Q: What does rev-vdW-DF2 give for SiH3(ads) on the mixed Sc–Si termination of ScSi(010) (unit cell edges c < a < b)?
A: The nearest surface Sc distance from adsorbate Si is 2.82 Å, the nearest surface Sc distance from adsorbate H is 2.09 Å and the longest Si-H bond length in the adsorbate is 1.57 Å.